Crystal & Functional & Remark & VBO (film − the substrate) [eV] & CBO (film − the substrate) [eV] & experiment \\
\hline
MgS(100) (Fm-3m)/InF3(10-11) (R-3c) stack, coincidence cell 2 & r²SCAN+rVV10 with HSE06 band edges & - & 3.76 & 1.15 & - \\
KI(100) (Fm-3m)/LaVO4(001) (P21/c) stack & r²SCAN+rVV10 with HSE06 band edges & - & 1.62 & 1.21 & - \\
RbHoSe2(10-14) (R-3m)/RbTbSe2(10-14) (R-3m) stack & r²SCAN+rVV10 with HSE06 band edges & 4f levels left out & 0.0291 & 0.0547 & - \\
BeO(10-10) (P63mc)/RuSb2(010) (Pnnm) stack & r²SCAN+rVV10 with HSE06 band edges & - & -3.13 & 5.94 & - \\
BaSe(100) (Fm-3m)/WSe2(0001) (P63/mmc) stack & r²SCAN+rVV10 with HSE06 band edges & - & -0.00895 & 1.24 & - \\
Cmc21 BaMgF4(010) on Cmc21 Sr2Nb2O7(010) & r²SCAN+rVV10 with HSE06 band edges & - & -2.76 & 2.65 & - \\
SrSe(100) (Fm-3m)/Ag2BaS2(0001) (P-3m1) stack & r²SCAN+rVV10 with HSE06 band edges & - & -0.0738 & 0.879 & - \\
P63/mmc MoS2(0001) on Cmc21 BaZnF4(010) & r²SCAN+rVV10 with HSE06 band edges & - & 3.28 & -2.44 & - \\
ZnTe(110) (F-43m)/AgGaS2(101) (I-42d) stack & r²SCAN+rVV10 with HSE06 band edges & - & 0.636 & 0.399 & - \\
NaCl(100) (Fm-3m)/CdSe(100) (F-43m) stack & r²SCAN+rVV10 with HSE06 band edges & - & -2.26 & 3.04 & - \\
CdZnTe2(001) (P-4m2) [zincblende (100)]/BaCeO3(010) (Pnma) stack & r²SCAN+rVV10 with HSE06 band edges & - & 1.69 & -0.682 & - \\
CuCl(110) (F-43m)/LaAlO3(11-20) (R-3c) stack & r²SCAN+rVV10 with HSE06 band edges & - & 2.13 & -0.751 & - \\
P-3m1 MgCl2(0001) on C2/c Ta2O5(100) & r²SCAN+rVV10 with HSE06 band edges & - & -0.246 & 2.07 & - \\
MoO3(100) (Pnma)/SrSb2O6(10-12) (P-31m) stack & r²SCAN+rVV10 with HSE06 band edges & - & -0.865 & -2.52 & - \\
CuGaSe2(110) (I-42d)/ZnGeP2(110) (I-42d) stack & r²SCAN+rVV10 with HSE06 band edges & - & -0.00918 & -0.513 & - \\
Fm-3m NaF(100) on F-43m ZnSe(110) & r²SCAN+rVV10 with HSE06 band edges & - & -4.12 & 2.37 & - \\
InGa3N4(010) (Cm) [wurtzite (11-20)]/SrCO3(001) (Pnma) stack & r²SCAN+rVV10 with HSE06 band edges & - & 1.49 & -2.72 & - \\
R-3c GaF3(10-14) on Fd-3m Ge(110) & r²SCAN+rVV10 with HSE06 band edges & - & -6.47 & 0.618 & - \\
GaAs(110) (F-43m)/GeO2(110) (P42/mnm) stack & r²SCAN+rVV10 with HSE06 band edges & - & 2.60 & 0.156 & - \\
SnS(100) (Pnma)/CdS(110) (F-43m) stack & r²SCAN+rVV10 with HSE06 band edges & - & 1.53 & 0.650 & the interface of SnS with CdS: valence band offset 1.59 eV (SnS's edge is the higher, film, chemical bath SnS on chemical bath CdS, XPS), conduction band offset 0.49 eV (SnS's edge is the higher, film, chemical bath SnS; from valence offset and gaps, XPS) \\
KF(100) (Fm-3m)/HgCdTe2(100) (P-4m2) [zincblende (110)] stack & r²SCAN+rVV10 with HSE06 band edges & - & -3.99 & 3.98 & - \\
MgO(100) (Fm-3m)/NaMgAs(001) (P4/nmm) stack, coincidence cell 2 & r²SCAN+rVV10 with HSE06 band edges & - & -3.37 & 1.57 & - \\
SrO(100) (Fm-3m)/AlAs(100) (F-43m) stack & r²SCAN+rVV10 with HSE06 band edges & - & -2.69 & 0.106 & - \\
P42/mnm ZnF2(100) on Fd-3m Si(100), fit 3 & r²SCAN+rVV10 with HSE06 band edges & - & -5.16 & -0.118 & - \\